Simulation summary

With ωB97M-V//ωB97X-D3(BJ), we obtain for the gas-phase dissociation SnCl4(NMe3)⁻ → SnCl3(NMe3) + Cl⁻ (remark: not checked against measurements) a dissociation energy at 0 K of 1.88 eV.
Calculations on the gas-phase dissociation ZnEt(NCO)⁻ → ZnEt⁻ + NCO with ωB97M-V//ωB97X-D3(BJ) (remark: not checked against measurements) yield a dissociation energy at 0 K of 4.04 eV.
With ωB97M-V//ωB97X-D3(BJ), we obtain for the gas-phase dissociation SiMe3(OH)⁺ → SiMe2(OH)⁺ + CH3 (remark: not checked against measurements) a dissociation energy at 0 K of 0.71 eV.
Calculations on the gas-phase dissociation CClBrI2⁺ (rearranged) → CClBrI⁺ + I with ωB97M-V//ωB97X-D3(BJ) (remark: not checked against measurements) yield a dissociation energy at 0 K of 0.11 eV.
Calculations on the reaction SiClI⁺(g) → SiCl⁺(g) + I(g) with ωB97M-V//ωB97X-D3(BJ) (remark: not checked against measurements) yield a dissociation energy at 0 K of 0.91 eV.
With ωB97M-V//ωB97X-D3(BJ), we obtain for the gas-phase dissociation Fe(NO)⁺ → Fe + NO⁺ (remark: not checked against measurements; spin-contaminated) a dissociation energy at 0 K of 3.07 eV.
Calculations on the gas-phase reaction AlH₂(SiH₃)⁻ → AlH(SiH₃) + H⁻ with ωB97M-V//ωB97X-D3(BJ) (remark: not checked against measurements) yield a dissociation energy at 0 K of 3.50 eV.
With ωB97M-V//ωB97X-D3(BJ), we obtain for the gas-phase dissociation MgH(NEtMe)⁻ → MgH⁻ + NEtMe (remark: not checked against measurements) a dissociation energy at 0 K of 2.23 eV.